DFT results

Task: estimate the DFT-r2SCAN result for FeNi6Ti (P4/mmm).
Answer: m(Ti) -0.15 Bohr magnetons and m(Fe) 3.30 Bohr magnetons

Q: What does DFT-r2SCAN give for CuFeNi (Imm2)?
A: The m(Fe) is 3.04 Bohr magnetons, the m(Ni) is 0.68 Bohr magnetons and the m(Cu) is 0.07 Bohr magnetons.